formula  space group  case  functional  remark  electron work function [eV]
(001)-oriented AuO3Ra2 surface  Immm  film 13.4 angstroms in thickness  r2SCAN+SOC  -  1.29
Au2Ni3Sn2  R-3m  (10-11) surface, 11.0 Å film  HSE06 hybrid DFT  -  4.58
CuBi  -  Sb substituting for Bi (11-fold site) in a sheet, 1 in 16  DFT (PBEsol)  -  3.79
Mg3Y3Au2Ga  P-62m  (10-10) surface, 19.7 Å film  DFT (PBEsol)  -  3.38
(100)-oriented BNbV surface  I4/mmm  film 6.6 angstroms in thickness  r2SCAN meta-GGA  -  3.84
(001)-oriented Au2Pd5Zn2 surface  C2/m  film 11.3 angstroms in thickness  HSE06 hybrid DFT  -  5.00
(100)-oriented Ba4OZn surface  Cmcm  film 10.2 angstroms in thickness  N12  -  2.00
(100)-oriented AuCu2Zn surface  I4/mmm  film 3.8 angstroms in thickness  HSE06 hybrid DFT  doubtful  4.58
CrZn4  -  thin film exposing the (110) face, slab thickness ca. 13 Å, Miller indices {210} referred to the underlying cubic lattice  HSE06 hybrid DFT  -  3.94
Al3CuFe2  -  thin film exposing the (110) face, thickness ≈ 8 Å, Mn substituted for the outermost Cu  r2SCAN meta-GGA  doubtful  4.51
(10-10)-oriented Cu3Ga6La2 surface  P-62m  film 13.1 angstroms in thickness  HSE06 hybrid DFT  doubtful: the cells may differ in a second way, such as a distortion that only some of them made, so their differences needn't come from the stated change  3.48
(10-10)-oriented In2Mg surface  P-62m  film 14.5 angstroms in thickness  r2SCAN meta-GGA  -  3.80
(010)-oriented GeLaRh surface  C2/m  film 8.8 angstroms in thickness  r2SCAN meta-GGA  -  3.60
ZrNi2Ga  -  (110) film, about 8 Å thick, with Ge for the outermost Ga  AM05  -  3.37
ThCr2Si2-type LaCo2P2  I4/mmm  (101) surface, 10.6 Å film  DFT-LDA  -  4.68
(10-10)-oriented Al6OsReU4 surface  P-3m1  film 13.6 angstroms in thickness  DFT (PBEsol)  -  3.73